Calculations on Hf(OEt)4 adsorbed on amorphous SiO2 with 4.1 OH per nm² (coverage 0.34 per nm², reacted: split into HfC6H15O3 (on O) and C2H5O (on Si), 1 Hf-O bond opened) with RPBE-D3//r2SCAN+rVV10 (remark: the same calculation in r2SCAN+rVV10 missed its lab check; one small patch, and a learned potential made the glass; counts from the monomer, though the vapour can be largely dimers; the surface is metastable, as it has a lower form; other products may be lower) yield a reactive adsorption energy from the gas (negative if exothermic) of -1.58 eV.